| formula | space group | system | functional | remark | result |
|---|---|---|---|---|---|
| Al$_{4}$Cu$_{2}$AgIr | P3m1 | uniaxially strained by +1.6% along [0001], zero transverse strain | optB88-vdW | - | near-Fermi-level density of states (DOS, window half-width ≈ 0.2 eV) 0.232 states/eV per atom |
| TlSrO$_{3}$ | Pm-3m | - | hybrid DFT (HSE06) | - | near-Fermi-level density of states (DOS, window half-width ≈ 0.2 eV) 0.126 states/eV per atom |
| BiSnCaBaO$_{6}$ | F-43m | - | OFR2 | - | near-Fermi-level density of states (DOS, window half-width ≈ 0.2 eV) 0.105 states/eV per atom |
| Zr$_{2}$NbSiC$_{4}$ | P3m1 | with the lattice vectors of NbTi$_{2}$SiC$_{4}$ | N12 | - | near-Fermi-level density of states (DOS, window half-width ≈ 0.2 eV) 0.311 states/eV per atom |
| Au$_{3}$AsS$_{3}$Te | R3m | with the lattice vectors of Ag$_{3}$AsS$_{3}$Te | DFT (PBEsol) | - | near-Fermi-level density of states (DOS, window half-width ≈ 0.2 eV) 0.408 states/eV per atom |
| BaYCu2Si2 | P-3m1 | - | hybrid DFT (HSE06) | - | near-Fermi-level density of states (DOS, window half-width ≈ 0.2 eV) 0.387 states/eV per atom |
| W3Ta2NbAl2 | Pm | - | DFT (PBEsol) | - | near-Fermi-level density of states (DOS, window half-width ≈ 0.2 eV) 0.897 states/eV per atom |
| Fe$_{3}$As | Pm-3m | - | hybrid DFT (HSE06) | - | near-Fermi-level density of states (DOS, window half-width ≈ 0.2 eV) 0.246 states/eV per atom; spin polarisation of the electronic states near the Fermi level -9.64 %; largest single-site spin moment (m$_{max}$) 3.119 Bohr magnetons |
| SnZnLi$_{2}$ | F-43m | - | sX-LDA | - | near-Fermi-level density of states (DOS, window half-width ≈ 0.2 eV) 0.079 states/eV per atom |
| Ga$_{2}$In$_{6}$N | Fm-3m | with the lattice vectors of Sc$_{6}$Ga$_{2}$N | DFT (r2SCAN) | doubtful | near-Fermi-level density of states (DOS, window half-width ≈ 0.2 eV) 0.282 states/eV per atom |
| SnAuAg | F-43m | - | PBEsol+SOC | - | near-Fermi-level density of states (DOS, window half-width ≈ 0.2 eV) 0.379 states/eV per atom; average band velocity magnitude at E$_{F}$ 10.72 10⁵ m/s |
| Sn$_{2}$Cu$_{2}$YBa | P-3m1 | - | vdW-DF-cx | - | near-Fermi-level density of states (DOS, window half-width ≈ 0.2 eV) 0.443 states/eV per atom |
| Zn$_{4}$CuPt$_{5}$ | P4/mmm | - | DFT (r2SCAN) | - | near-Fermi-level density of states (DOS, window half-width ≈ 0.2 eV) 0.256 states/eV per atom |
| Li6LaSc | P4/mmm | - | DFT (r2SCAN) | - | near-Fermi-level density of states (DOS, window half-width ≈ 0.2 eV) 0.938 states/eV per atom |
| ReCuPb$_{2}$O$_{6}$ | Fm-3m | - | DFT (r2SCAN) | - | near-Fermi-level density of states (DOS, window half-width ≈ 0.2 eV) 0.511 states/eV per atom; spin polarisation of the electronic states near the Fermi level -18.36 %; largest single-site spin moment (m$_{max}$) 0.330 Bohr magnetons |
| Al$_{2}$Co$_{4}$RuCr | R-3m | - | hybrid DFT (HSE06) | doubtful: the cell isn't fully relaxed | near-Fermi-level density of states (DOS, window half-width ≈ 0.2 eV) 0.472 states/eV per atom; spin polarisation of the electronic states near the Fermi level -13.52 %; largest single-site spin moment (m$_{max}$) 3.089 Bohr magnetons |
| In2SnP | P63/mmc | - | DFT (PBEsol) | - | near-Fermi-level density of states (DOS, window half-width ≈ 0.2 eV) 0.383 states/eV per atom |
| Ta3NbW2Ag2 | Pmm2 | at 3 GPa | DFT (r2SCAN) | - | near-Fermi-level density of states (DOS, window half-width ≈ 0.2 eV) 0.794 states/eV per atom |
| Al$_{5}$Cu$_{2}$Co$_{2}$Rh | C2/m | - | TM | - | near-Fermi-level density of states (DOS, window half-width ≈ 0.2 eV) 0.476 states/eV per atom |
| Mg4Pt2PdIn | R-3m | - | r²SCAN+rVV10+SOC | - | near-Fermi-level density of states (DOS, window half-width ≈ 0.2 eV) 0.270 states/eV per atom |
| Sn$_{2}$Cu$_{3}$Pd$_{4}$ | C2/m | under biaxial strain of -1% in the (100) plane | r²SCAN+D3(BJ)-ATM | - | near-Fermi-level density of states (DOS, window half-width ≈ 0.2 eV) 0.266 states/eV per atom; E$_{strain}$ 2.360 meV/atom; mean in-plane stress σ$_{∥}$ (positive = tensile) -2.414 GPa |
| In3AlN2As2 | Pmm2 | - | DFT (LDA) | - | near-Fermi-level density of states (DOS, window half-width ≈ 0.2 eV) 0.170 states/eV per atom |
| Hf$_{6}$CN$_{2}$ | P-31m | -1.5% biaxial (10-10) strain at constant perpendicular cell length | hybrid DFT (HSE06) | - | near-Fermi-level density of states (DOS, window half-width ≈ 0.2 eV) 0.608 states/eV per atom; E$_{strain}$ 10.42 meV/atom; mean in-plane stress σ$_{∥}$ (positive = tensile) -7.137 GPa |
| AgMn$_{2}$Hf$_{3}$ | P4/mmm | - | DFT (r2SCAN) | - | near-Fermi-level density of states (DOS, window half-width ≈ 0.2 eV) 0.637 states/eV per atom |